Calculated properties

Mo(110) with one threefold-site O atom per two top-layer Mo atoms (2×1 periodicity), surface Mo atom (bonded to 2 O and 10 Mo, and to O of the adsorbate; 1.1 Å below the adsorbate-free surface's top heavy atom) beside intact adsorbed tricarbonyl(1,3-cyclohexadiene)ruthenium, surface coverage 0.89 nm⁻² by RPBE ΔSCF on r2SCAN+rVV10 geometries (remark: its lab check passed, but had no case like this; at best metastable, as a reacted form is lower) → Mo 3d5/2 core-electron binding energy (CEBE) from EF on a scale anchored to one measured line 228.31 eV, Mo 3d5/2 CLS relative to the substrate component 0.41 eV